{"formula": "PdAsSe(110) slab", "sg": "P213", "case": "4.3 Å film", "xc": "WC", "VBM depth below vacuum [eV]": 5.0}
{"formula": "magnesium titanate", "case": "(0001) slab, about 9 Å thick", "xc": "DFT (PBE)", "VBM depth below vacuum [eV]": 5.9}